Simulation summary

Task: estimate the HSE06 result for Na5Li(O2)3 (R3m).
Answer: calculated smallest direct band-gap energy Eg,dir 3.42 eV

Q: What does r2SCAN+U+rVV10 give for Ti2O3 (Immm)?
A: The calculated smallest direct band-gap energy Eg,dir is 0.76 eV.

Task: estimate the HSE06 result for Cs₂MgSi₄ (F4̄3m).
Answer: calculated smallest direct band-gap energy Eg,dir 2.29 eV

Q: What does HSE06 give for KHg₂Cl₃ (P4/nmm)?
A: The calculated smallest direct band-gap energy Eg,dir is 3.09 eV.